Calculated properties

| Formula | Symmetry | Case | Theory | Remark | Result |
|---|---|---|---|---|---|
| Al2Cu | #140 | free-standing (101) slab, 0.75 nm thick,, 12 atomic planes, both surfaces ending in Al 0.34 Å above the adjacent Cu plane as cut, ordered Cl overlayer adsorbed on the upper surface at a coverage of 4.3 atoms nm⁻² | RPBE on rescaled r2SCAN geometries | - | Fermi-level DOS normalized per conductor atom 0.465 states/(eV atom) |
| Ta2N | #164 | free-standing (0001) slab, 3.92 nm thick,, 24 atomic layers, Ta termination top and bottom, bulk-truncated d12(Ta–N) = 1.26 Å | RPBE on rescaled r2SCAN geometries | - | density of states at the Fermi level 0.402 states/(eV atom) |
| AlRu | #221 | random substitution of aluminum by silicon, 6.1 defects per 100 lattice sites, i.e. 12% of the Al sublattice | LDA on PBEsol geometries | - | density of states at the Fermi level 0.73 states/(eV atom) |
| Mo | #229 | random substitution of molybdenum by germanium, 3.0 defects per 100 lattice sites | r2SCAN on PBEsol geometries | - | density of states at the Fermi level 0.52 states/(eV atom) |
| W | #229 | random substitution of tungsten by chlorine, 3.0 defects per 100 lattice sites | LDA on PBEsol geometries | - | density of states at the Fermi level 0.44 states/(eV atom) |
| HfN | Fm-3m | free-standing 0.23 nm thick (100) film, 1 atomic layer | PBEsol + non-self-consistent spin-orbit coupling on rescaled r2SCAN geometries | functionals differ widely on its moments | density of states at the Fermi level 0.791 states/(eV atom) |
| Al3Sc | Pm-3m | randomly placed Mo atoms on Sc sites, 5.8 per 100 lattice sites, or 23% of the Sc sites | r2SCAN on PBEsol geometries | - | density of states at the Fermi level 0.37 states/(eV atom) |
| structurally amorphous Rh35Ta65 | - | from a melt-quench simulation | PBEsol | a learned potential made the glass | density of states at the Fermi level 0.85 states/(eV atom) |
| TaC | #225 | unsupported Ø 0.76 nm nanowire with [100] axial orientation, made, Ta9C9 per period, 18 atoms in total | RPBE on rescaled r2SCAN geometries | - | density of states at the Fermi level 0.257 states/(eV atom) |
| MoSi2 | #139 | free-standing (101) slab, 1.19 nm thick,, 12 atomic planes, both surfaces ending in Si 0.99 Å above the adjacent Mo plane as cut, ordered N overlayer adsorbed on the upper surface at a coverage of 7.4 atoms nm⁻² | RPBE on rescaled r2SCAN geometries | partly reconstructed from the ideal cut | Fermi-level DOS normalized per conductor atom 0.481 states/(eV atom) |
| TaSi2 | #180 | free-standing (0001) slab, 1.31 nm thick,, 6-atomic-layer-thick film | r²SCAN | - | density of states at the Fermi level 0.660 states/(eV atom) |
| NiSi | #62 | random substitution of nickel by molybdenum, 6.2 defects per 100 lattice sites, i.e. 12% of the Ni sublattice | LDA on PBEsol geometries | a cell changed shape, which a film might not allow | density of states at the Fermi level 0.33 states/(eV atom) |